DFT results

We ran r²SCAN on hexagonal GaAl2C (P63/mmc, No. 194) and found that its density of states within about 0.4 eV of the Fermi energy is 0.218 states/eV per atom.
When the (100) surface plane of tetragonal Sr4Sb2N (I4/mmm, No. 139) (12.6 Å thick) is calculated with r2SCAN+SOC, the work function is 3.43 eV.
When rhombohedral LiCuNb2Se6 (R3, No. 146) is calculated with LDA (remark: doubtful: it includes the strain energy of another functional's geometry), the enthalpy of formation is -0.62 eV per atom.
We ran GGA-PBEsol on VW2Fe4Ga (Pmmm) and found that its bulk modulus K is 250 GPa.
We ran HSE06 on the (110) surface plane of tetragonal Ag3Cu2 (I4/mmm, No. 139) (5.9 Å thick) and found that its calculated Eg is 0.00 eV.
When a neutral Mg-on-Sc antisite in MgSc3O (Pm-3m) (40-atom cell, from the pure elements) is calculated with vdW-DF-cx (remark: doubtful: it includes the strain energy of another functional's geometry), the energy of formation is 0.98 eV.
We ran HSE06 on Ti3Mo2 (R-3m) and found that its calculated Eg is 0.00 eV.
When the (110) surface plane of cubic ScNi (Pm-3m, No. 221) (4.4 Å thick) is calculated with GGA-PBEsol, the work function is 3.28 eV.
When a neutral O vacancy in AmO2 (Fm-3m) (24-atom cell) is calculated with r²SCAN (remark: doubtful), the density of states within about 0.4 eV of the Fermi energy is 0.676 states/eV per atom and the spin polarization P close to the Fermi level is 100 %.
We ran GGA-PBEsol on tin replacing arsenic (Sn_As) in chalcopyrite MgSiAs2 (1 in every 32 substituted) and found that its calculated energy separation between the highest filled and lowest empty states is 0.206 eV.
When the (0001) surface plane of hexagonal Au2Ga2Sn (P63/mmc, No. 194) (12.8 Å thick) is calculated with r²SCAN (remark: doubtful), the density of states within about 0.2 eV of the Fermi energy is 0.412 states/eV per atom.
We ran r²SCAN on Cu substituting for Li (site 1 of 3) in Li7TaO6 (R3) (1 in 28) and found that its calculated max. energy gap near EF is 2.428 eV and its calculated energy separation between the highest filled and lowest empty states is 2.428 eV.
We ran HISS on a freestanding sheet of trigonal As2Se3 (P-3m1, No. 164) (2-layer-thick film) and found that its electron affinity is 4.42 eV.
We ran r²SCAN on Zr3Ti4As4 (Immm) and found that its lattice parameter a is 3.601 Å, its unit-cell edge length b is 7.704 Å and its unit-cell edge length c is 14.12 Å.
We ran HSE06 on the (11-20) surface of Mg2Cd3SSe4 (R3m) (4.2 Å film) and found that its electron affinity is 3.33 eV.
When sodium replacing yttrium (Na_Y) (15-fold site) in Mn5Si3-type Y5Si3 (1 in every 20 substituted) is calculated with PET-OMAD-S (machine-learned potential), the substitution energy E_sub is 1.73 eV.